{"formula": "ordered Mg₀.₈Hg₀.₂S₀.₂Te₀.₈", "sg": "R3m", "xc": "r2SCAN meta-GGA", "remark": "without LO-TO splitting", "highest-frequency Γ mode without LO–TO splitting [1/cm]": 360}
{"formula": "NiHf₂Si₂", "sg": "Immm", "xc": "DFT (PBEsol)", "remark": "without LO-TO splitting", "highest-frequency Γ mode without LO–TO splitting [1/cm]": 412}
{"formula": "Hf4PtPd", "sg": "P4/mmm", "xc": "HSE06 hybrid DFT", "remark": "without LO-TO splitting", "highest-frequency Γ mode without LO–TO splitting [1/cm]": 176}
{"formula": "cubic Laves phase Cr₂Ti", "xc": "PET-OMat-S (machine-learned potential)", "remark": "without LO-TO splitting", "highest-frequency Γ mode without LO–TO splitting [1/cm]": 413}
{"formula": "ThSrF₆", "sg": "Fm-3m", "xc": "DFT (PBEsol)", "remark": "without LO-TO splitting", "highest-frequency Γ mode without LO–TO splitting [1/cm]": 558}
{"formula": "BaZnIn3", "sg": "I4mm", "xc": "PET-OMat-S (machine-learned potential)", "remark": "without LO-TO splitting", "highest-frequency Γ mode without LO–TO splitting [1/cm]": 152}
{"formula": "ordered Na₂AuP₀.₅Sb₀.₅", "sg": "Amm2", "xc": "PET-OMat-S (machine-learned potential)", "remark": "without LO-TO splitting", "highest-frequency Γ mode without LO–TO splitting [1/cm]": 308}
{"formula": "Ga₂AgRh₃", "sg": "P2/m", "xc": "SevenNet-l3i5 (machine-learned potential)", "remark": "without LO-TO splitting", "highest-frequency Γ mode without LO–TO splitting [1/cm]": 237}
{"formula": "TaRbF₆", "sg": "Fm-3m", "xc": "DFT (PBEsol)", "remark": "without LO-TO splitting", "highest-frequency Γ mode without LO–TO splitting [1/cm]": 681}
{"formula": "ReB2", "sg": "R-3m", "xc": "HSE06 hybrid DFT", "remark": "without LO-TO splitting", "highest-frequency Γ mode without LO–TO splitting [1/cm]": 900}
{"formula": "SnAu", "sg": "P6/mmm", "xc": "HSE06 hybrid DFT", "remark": "doubtful: it relaxed to a cell whose proportions differ from the given one's by over 8%; without LO-TO splitting", "highest-frequency Γ mode without LO–TO splitting [1/cm]": 127}
{"formula": "ZnRuCa", "sg": "Imma", "xc": "DFT (PBEsol)", "remark": "without LO-TO splitting", "highest-frequency Γ mode without LO–TO splitting [1/cm]": 242}